DFT results

formula  symmetry  system  method  result
C29H4  P-1  -  HSE  theoretical smallest valence-to-conduction band separation at the same k-point 0.20 eV
AgCuHgSnTe4  I-4  -  r2SCAN+rVV10  mass per unit volume 6.61 g/cm3; E_hull (compound itself excluded from the hull) 10 meV/atom; cohesive energy 2.85 eV per atom; total DOS at the Fermi energy 0.02 per eV per atom
trigonal W2Re6B  P-3m1  -  r²SCAN  mass per unit volume 19.58 g/cm3; E_hull (compound itself excluded from the hull) 210 meV/atom; cohesive energy 7.30 eV per atom; total DOS at the Fermi energy 0.81 per eV per atom
orthorhombic Ti2NiB2  Cmmm  -  r²SCAN  modulus of elasticity in shear 150.4 GPa; Young modulus 365 GPa
hexagonal Y2CuSi3  P-6m2  spin-orbit: if heavy  linear response in r2SCAN  electron-phonon interaction constant λ 0.42
rhombohedral TiVO3  R-3  -  r2SCANh  total magnetic moment per atom 0.0 μB per atom
triclinic Ca7Ge4Cl28  P-1  -  r2SCAN+rVV10  mass per unit volume 2.26 g/cm3; E_hull (compound itself excluded from the hull) 26 meV/atom; cohesive energy 3.76 eV per atom
orthorhombic Cs2TlAs3P4  Pnma  (011) surface  r2SCAN+rVV10  specific surface energy 0.2 J m⁻²